We ran rev-vdW-DF2 on an adlayer of C2H4 on Si-terminated MnP-type RhSi(011) (axes b < a < c) (1.58 nm² cell) (remark: a forced packing, past saturation) and found that its work function (6.3 per nm²) is 4.01 eV, its mean Bader charge per adsorbate (6.3 per nm²) is -0.60 e, its work function (7.6 per nm²) is 4.00 eV and its mean Bader charge per adsorbate (7.6 per nm²) is -0.57 e. We ran one-shot HSE06 on r2SCAN+rVV10 orbitals and geometries on a substrate-free ultrathin film of anatase-type TiO2 (parent space group I41/amd, (112) orientation, 6 cation layers) (after adsorption of 4 H2O per 29 Å² on each of the two surfaces) (remark: not checked against measurements; some molecules are loosely bound and turn easily; sensitive to the arrangement of H; the k-mesh can miss a band edge) and found that its ionisation energy (mean of both faces) is 8.00 eV. We ran LAK on r2SCAN geometries on an O atom (bonded to 3 In and 1 Ga; 3.69 Å from the defect) at an O vacancy holding one H (charge +1; as H on metal; the missing O was bonded to 1 In and 2 Zn; nearest metals Zn at 1.8 Å, In at 2.2 Å, Zn at 2.3 Å, In at 2.8 Å and Ga at 3.1 Å) in a-InGaZnO4 (cooling rate 270 K/ps) (remark: such values missed their lab check; a learned potential made the glass; includes a lasting rearrangement of the glass) and found that its quadrupole coupling C_Q of ¹⁷O is 1.94 MHz. We ran rev-vdW-DF2//r2SCAN+rVV10 on the reaction [C6H5S]* + Ru(EtCp)2 → EtCp* + [C6H5S]Ru(EtCp) (Ru(EtCp)2 = bis(ethylcyclopentadienyl)ruthenium) at a full inhibitor layer of benzenethiol (bound by PhSH → C6H5S* + ½ H2; 5.4 per nm²), less one molecule per cell, on clean Cu(111) surface (surface cell area 1.48 nm²) (remark: not checked against measurements; the separated products may be too high) and found that its reaction energy (from the separated reactants to the separated products) is 2.33 eV. We ran transition-state theory on r2SCAN+rVV10 on the reaction O-H* + MoCl5 → O-MoCl4* + HCl at a full inhibitor layer of acetic acid (bound by AcOH + OH* → C2H3O2* + H2O; 3.4 per nm²), less one molecule per cell, on a-SiO2 (4.1 OH/nm²) (1.45 nm² supercell, gas pressure 10 Pa) (remark: not checked against measurements; one patch of a glass that a learned potential made; the slab has a lower form; with estimated vibrations) and found that its log10 of the net rate per site in s⁻¹, ignoring competing reactions (250 °C) is -2.3, its log10 of the net rate per site in s⁻¹, ignoring competing reactions (400 °C) is -1.9 and its log10 of the net rate per site in s⁻¹, ignoring competing reactions (550 °C) is -1.7. When SiCl4 adsorbed on OH-terminated 4H-SiC(0001), with one OH on each top Si atom (adsorbed as the whole molecule, 1.02 per square nanometre) is calculated with r2SCAN+rVV10 (remark: not checked against measurements; an idealized termination), the adsorption energy (negative if bound) is -0.38 eV. When gaseous SbCl2(OH2) (name: aquadichloroantimony) is calculated with ωB97M-V//ωB97X-D3(BJ) (remark: not checked against measurements; a ground state's spin is unsure), the adiabatic electron affinity (the anion is in loosely held pieces) is 2.08 eV. When the reaction [Sc(H2O)7]³⁺ + HPO4²⁻ ⇌ [Sc(HPO4)(H2O)5]⁺ + 2 H2O in aqueous solution (ligand, in any protonation state: phosphate) is calculated with DLPNO-CCSD(T)/CBS//B3LYP-D4 plus ωB97M-V/SMD solvation with no outer waters (remark: the same calculation in ωB97M-V/SMD missed its lab check; the method's mean absolute error on like measurements is 9.5 log units), the log10 of the binding constant at 25 °C is 24.7. When HfO2 (polar orthorhombic Pca2₁) doped with Ba on 6.25% of the cation sublattice and charge-balanced by vacancies on 3.12% of O sites (stress-free, Hf30Ba2O62 SQS supercell, one configuration) is calculated with r2SCAN+rVV10 (remark: not checked against measurements), the Hill bulk modulus is 193 GPa and the Hill shear modulus is 103 GPa. When a zinc dopant on a calcium site in α-calcium difluoride is calculated with r²SCAN (remark: this charge state isn't settled), the distance from the Zn atom to its nearest neighbour, F (charge +1) is 2.05 Å and the displacement of the Zn atom from the lattice site (charge +1) is 0.32 Å. We ran PBEsol on rock-salt MgO with 4 Be for Mg in 16 formula units (one quasi-random cell, (111) film clamped to the lattice of VN, space group P1) (remark: not checked against measurements; for one orientation of the dopants) and found that its strain energy relative to the stress-free cell is 18.6 meV per formula unit, its mean in-plane stress (positive if tensile) is -6.6 GPa and its imposed biaxial strain (positive if tensile) is -2.41 %. We ran ωB97X-D3(BJ) on gaseous PdOF⁺ (triplet, cation of: fluorooxopalladium) and found that its Pd-O distance is 1.768 Å, its Pd-F distance is 1.804 Å and its F-Pd-O angle is 180 degrees. When atomic Si adsorbed on Si-terminated tetragonal MoSi2(112) precovered with 4.8 Si per nm² (supercell area of 1.24 nm²) is calculated with RPBE//rev-vdW-DF2 (remark: the same calculation in rev-vdW-DF2 missed its lab check on clean surfaces; an adsorbed state may be short-lived), the formation energy (against SiH4(g) and H2(g)) is 0.05 eV and the change in adsorption energy from the clean surface (positive if weaker) is 0.03 eV. We ran ωB97M-V//ωB97X-D3(BJ) on Co(CO)3 + NH3 → CoH(NH2)(CO)3 (gas phase, oxidative addition) and found that its Eckart tunneling factor at the highest transition state (100 °C) is 2, its Eckart tunneling factor at the highest transition state (200 °C) is 1.5, its Eckart tunneling factor at the highest transition state (300 °C) is 1.3 and its Eckart tunneling factor at the highest transition state (400 °C) is 1.2. When tetragonal (P42/nmc) ZrO2 with Ge on 9.38% of the cation sites (stress-free, one quasi-random Zr29Ge3O64 cell) is calculated with r2SCAN+rVV10 (remark: this method missed its lab check; the polar phase is strongly distorted), the energy relative to the polar Pca21 phase is -36.7 meV per formula unit. We ran RPBE//r2SCAN+rVV10 on the etch step (*Ge)SiF3 → *GeF + SiF2(g) (SiF2 leaving; once the site has reacted with 2 F2; Ge in place of two of the site's Si neighbours) on Si(100)(2×1)-F, one F atop each dimer atom (1.18 nm² supercell) (remark: r2SCAN+rVV10 missed its lab check on barriers; other bonds change too; the products lie above the transition state; the saddle covers only part of the step) and found that its activation barrier is 2.77 eV and its overall barrier (largest rise from any state to a later one, desorption included) is 2.77 eV. We ran scalar-relativistic r2SCAN on an isolated system of one neutral hydrogen atom and one neutral cobalt atom (lowest electronic state found, classical scattering, repulsive part of the potential, vs. center-of-mass energy) (remark: not checked against measurements) and found that its momentum-transfer cross section (at 100 eV) is 0.729 Å², its momentum-transfer cross section (at 300 eV) is 0.345 Å², its momentum-transfer cross section (at 1000 eV) is 0.122 Å² and its momentum-transfer cross section (at 3000 eV) is 0.0358 Å². When the reaction CCC* → C2* + C* on Si-terminated ZrSi2(021) (axes c < a < b) is calculated with rev-vdW-DF2 (remark: not checked against measurements), the reaction energy (each species adsorbed separately) is -0.04 eV. We ran RPBE on r2SCAN geometries on Sn on W's site in amorphous W2C (mean over sites) (remark: not checked against measurements; a learned potential made the glass; some hops differ from the host atom's; only 2 sites gave a value; sites were chosen for an easy hop of the host's atom) and found that its binding energy to a neighbouring W vacancy (positive if they attract) is 0.05 eV. We ran ωB97M-V//PBE0-D3(BJ) on gaseous Sn(guan)2 (guan: N,N'-diisopropyl-2-dimethylamidoguanidinato) and found that its ground-state spin multiplicity is 1. We ran ωB97M(2)//PBE0-D3(BJ) on the gas-phase reaction P(OiPr)3 + NH3 → P(NH2)(OiPr)2 + iPrOH (remark: not checked against measurements; the barrier from the reactants' complex may be much higher) and found that its activation enthalpy at 298 K (one step, from separated reactants) is 213.7 kJ/mol. When the gas-phase reaction Al(dmap)Cl2 → Al(CH3N(CH2)CH3)Cl2 + CH3CHO (dmap: 1-dimethylamino-2-propoxide) is calculated with RPBE//PBE0-D3(BJ) (remark: not checked against measurements), the reaction enthalpy at 298 K is 193.7 kJ/mol. When the recoil ejection of H from the surface of initially bare W(110), then modified (added H: 4.7 per nm²) (kick along the outward normal to the H atom, which has 3 H-W bonds to the surface and is outermost, 0.85 nm² cell at 0 K) is calculated with r²SCAN, the mean length of its H-W bonds to the surface (before the kick) is 2.01 Å, the Bader charge of the kicked H (before the kick) is -0.43 e and the mean Bader charge of the W bonded to it (before the kick) is 0.18 e. When B_Se in free-standing monolayer 2H-WSe2 is calculated with HSE06 (remark: not checked against measurements), the formation energy when neutral (from α-B and solid Se) is 3.54 eV. We ran r2SCAN+rVV10 on the reaction H* + H* → H2(g) (recombinative desorption) at neighbouring atoms of two dimers in one row (Si-H and Si-H) on otherwise clean Ge(001)-(2×1) with a Si top layer (2.56 nm² supercell) (remark: this method missed its lab check on barriers; a bare dimer is flat rather than buckled in some state; a state with two lone dangling bonds may have a lower, spin-polarized form) and found that its activation barrier is 2.27 eV and its reverse barrier (from the adsorbed products) is 0.20 eV. When the first intermediate in the aqueous cleavage of the Si-O bond of Si(OSiH3)3-OSiH3 (a cluster model of SiO2) by water (3 further explicit waters, in pure water, associative path; at this point: adduct) is calculated with ωB97M-V/SMD//B3LYP-D4, the Si-O Wiberg bond order (bond to the leaving group) is 0.57, the intrinsic atomic orbital charge on the central Si is 1.87 e and the intrinsic atomic orbital charge on the leaving O is -1.02 e. When the dissociation of adsorbed CH2NH2 into adsorbed CH2NH and H on Mo(111) is calculated with rev-vdW-DF2, the N-H distance in the transition state (breaking bond) is 1.49 Å, the magnitude of the transition state's imaginary frequency (rigid slab) is 1276 cm-1, the net Bader charge on the adsorbate in the transition state is -0.84 e and the zero-point correction to the forward barrier is -0.24 eV. When an extra Cu atom in hydrogenated amorphous silicon nitride (SiN:H) with 20% H (charge -1, Fermi level at mid-gap, mean over cells' lowest sites) is calculated with PBEsol on r2SCAN geometries (remark: not checked against measurements; the glass is a bond-switching model; the guest binds to a flaw of the glass in some cells), the solution energy (against bulk Cu) is 1.76 eV and the solution energy (against a free Cu atom) is -2.32 eV. We ran HSE06 + Boltzmann transport with a constant mean free path on tetragonal LuRh4B4 (P42/nmc) (after r2SCAN structural relaxation) (remark: not checked against measurements) and found that its transverse orbital magnetoresistance Δρ/ρ (averaged over three axes, with field times mean free path at 100 T nm) is 1.6 %, its transverse orbital magnetoresistance Δρ/ρ (averaged over three axes, with field times mean free path at 1000 T nm) is 34 %, its longitudinal orbital magnetoresistance Δρ/ρ (averaged over three axes, with field times mean free path at 100 T nm) is 0.87 % and its longitudinal orbital magnetoresistance Δρ/ρ (averaged over three axes, with field times mean free path at 1000 T nm) is 18 %. We ran ωB97M-V/C-PCM//B3LYP-D4 on the aqueous cleavage of the Hf-N bond of Hf(NH2)3-NHHf(NH2)3 (a cluster model of a nitrogen-rich nitride of Hf) by HCl (with 3 extra waters treated explicitly, 1 mol L⁻¹ preassembled etchant, metal first coordinates the incoming group) (remark: this method missed its lab check; no saddle was found, so a constrained structure stands in for it; includes the metal's uptake of water; the metal may hold too few waters; forms with a further bridge, which can be much lower, were left out) and found that its Gibbs energy of the second transition state relative to the separated reactants (Hf-N breaks, 25 °C) is -384.9 kJ/mol. We ran HSE06 on Mn on Hf's site in monoclinic HfO2 (P21/c) (charge -1, spin 2, about C1 symmetry, nucleus: O with 3 Hf at 2.08 to 2.18 Å and 1 Mn at 2.26 Å, 2.26 Å from the atom with the most spin) and found that its net p spin on the atom (in its PAW sphere) is 0.029 electrons. When the reaction HfCp(NMe2)3 → C11H22HfN3* + H* (by C-H scission; HfCp(NMe2)3 = (cyclopentadienyl)tris(dimethylamido)hafnium) at a full inhibitor layer of ethanol (bound by EtOH → C2H5O* + ½ H2; 5.7 per nm²), less one molecule per cell, on bare Ru(0001) (1.57 nm² cell) is calculated with r2SCAN+rVV10 (remark: not checked against measurements; an unconfirmed saddle; the inhibitors move aside, over an unknown barrier), the transition-state energy (relative to the separated reactants) is 0.22 eV, the activation barrier (from the adsorbed state) is 0.92 eV and the shift of the transition-state energy by the inhibitor (inhibited less uninhibited surface, each at its best site) is 3.27 eV.